SmOBr (space group P4/nmm) by optB86b-vdW (remark: 4f moments left out) => total magnetic moment per atom 0.0 μ_B/atom
InMo6S8 (space group R-3) by r2SCAN => theoretical density 5.65 g/cc, ΔE vs. competing phases 13 meV/atom, E_coh 4.76 eV/atom, electronic DOS g(E_F) 0.48 per eV per atom
ordered IrGe0.25Si0.75 (space group #6) by r2SCAN => B_0 201 GPa
Y2ReC2 (space group #62) by r2SCAN => total magnetic moment per atom 0.0 μ_B/atom